Simulation summary

## PbSnSeTe (space group P4/mmm, No. 123), -3% biaxial strain parallel to (001)
DFT (PBEsol) results
volume: 28 Å³ per atom